First-principles data

When holes in the valence band of CuIn2PSe2 (I-4m2) is calculated with HSE06 + spin-orbit coupling, the Seebeck coefficient at 300 K (doping 1e+18 per cm³) is 499 μV/K, the Seebeck coefficient at 300 K (doping 1e+19 per cm³) is 305 μV/K, the Seebeck coefficient at 300 K (doping 1e+20 per cm³) is 139 μV/K and the Seebeck coefficient at 300 K (doping 1e+21 per cm³) is 55 μV/K.
When holes in NaLi3Si6 (Pnma) is calculated with HSE06 + spin-orbit coupling, the Seebeck coefficient at 300 K (doping 1e+21 per cm³) is 19 μV/K.